Simulation summary

With HSEsol, we obtain for Sn substituting for Ge in La3Al4Ge2 in C2/m (1 in 6) a density of states within about 0.4 eV of the Fermi level of 0.294 states/eV per atom.
With GGA-PBEsol, we obtain for zirconium tantalum carbide (ZrTaC2) in R-3m a density of states within about 0.4 eV of the Fermi level of 0.268 states/eV per atom.
With r2SCAN+rVV10, we obtain for Au substituting for Zn in CaZnAl in C2/m (1 in 12) a density of states within about 0.4 eV of the Fermi level of 0.424 states/eV per atom.
Calculations on Ru in R-3m with SOGGA yield a density of states within about 0.4 eV of the Fermi level of 0.883 states/eV per atom.